According to rVV10, a sheet of Sb4S3Te3 (P2/m) (1 layer) has an E_vac − E_CBM of 5.14 eV.

According to HSE06, the (010) surface of KLiCu2Cl4 (I222) (11.0 Å film) has an E_vac − E_CBM of 2.62 eV.

At the SCAN+rVV10 level, an isolated sheet of MnCr2O8 shows an E_vac − E_CBM of 7.23 eV.

According to HSEsol, an isolated sheet of W2SeTe3 (Cm) (number of layers: 1) (remark: doubtful) has an E_vac − E_CBM of 3.42 eV.

According to LDA, an isolated sheet of InGeS3 has an E_vac − E_CBM of 4.88 eV.

According to HSE06, In2BSb3 (100) (I-4m2) (film thickness 4.2 Å) has an E_vac − E_CBM of 3.93 eV.

At the WC level, the (11-20) surface of Mg2STe (R3m) (10.6 Å film) shows an E_vac − E_CBM of 3.44 eV.

At the HSE06+D3 level, an isolated sheet of WSTe (Pmma) (N = 2 layers) shows an E_vac − E_CBM of 3.60 eV.

According to HSE06, InGa3BP5 (11-20) (R3m) (film thickness 5.7 Å) (remark: doubtful: the cells may differ in a second way, such as a distortion that only some of them made, so their differences needn't come from the stated change) has an E_vac − E_CBM of 4.53 eV.

According to HSE06, Li2TiN2 (11-20) (P-3m1) (film thickness 9.1 Å) has an E_vac − E_CBM of 1.69 eV.

At the LDA level, lanthanum diarsenide (001) (P2_1/c) (film thickness 20.3 Å) shows an E_vac − E_CBM of 3.58 eV.

At the mTASK level, an isolated sheet of diindium pentatelluride (C2/m) (number of layers: 1) shows an E_vac − E_CBM of 3.35 eV.

According to WC, a (001) film of BaMgS2 (about 9 Å thick (on the ordered crystal's own axes), with Sr for the outermost Ba) has an E_vac − E_CBM of 2.03 eV.

According to r²SCAN, Ag3PTe4 (100) (Pmn2_1) (film thickness 8.7 Å) has an E_vac − E_CBM of 3.59 eV.

According to r²SCAN, the (100) surface of NaMg2InSe4 (I-42m) (15.6 Å film) has an E_vac − E_CBM of 4.09 eV.

At the r²SCAN level, the (11-20) surface of LaAuO (R-3m) (10.1 Å film) shows an E_vac − E_CBM of 2.68 eV.

According to rev-vdW-DF2, Sr2Bi2O2Se3 (010) (C2/m) (film thickness 8.1 Å) has an E_vac − E_CBM of 3.09 eV.

At the HSE06 level, Mg2CdS2Se (010) (Cmc2_1) (film thickness 7.1 Å) shows an E_vac − E_CBM of 3.34 eV.

At the TASK level, the (010) surface of Ga5P3As2 (Imm2) (9.8 Å film) shows an E_vac − E_CBM of 3.69 eV.

At the N12 level, the (11-20) surface of MgPbS2 (R-3m) (3.9 Å film) shows an E_vac − E_CBM of 2.29 eV.

According to PBE0@PBE, an isolated sheet of In6TeS3Se2 (Cm) (number of layers: 1) (remark: doubtful) has an E_vac − E_CBM of 3.88 eV.

According to PBEsol, a neutral F vacancy in a sheet of YFBr2 (36-atom cell) has an E_vac − E_CBM of 3.71 eV.

According to vdW-DF3-opt1, a (11-20) film of In4NP3 (about 10 Å thick, with Sb for the outermost P) has an E_vac − E_CBM of 4.46 eV.

According to HSE06, the (11-20) surface of Pb3Sn2Se2Te3 (R3m) (4.4 Å film) has an E_vac − E_CBM of 3.30 eV.